First-principles data

amorphous SiO2 with 4.1 OH per 100 Å² of surface, reaction O-H* + SiH3(NSi2H6) → O-SiH2(NSi2H6)* + H2, 1.45 nm² cell, gas at 10 Pa
functional: transition-state theory on optB88-vdW//r2SCAN+rVV10
remark: r2SCAN+rVV10 missed its lab check on sticking probabilities; one patch of a glass that a learned potential made; the slab has a lower form; with estimated vibrations
base-10 logarithm of the unimolecular rate constant from the adsorbed state in s⁻¹ at 250 °C: -3.6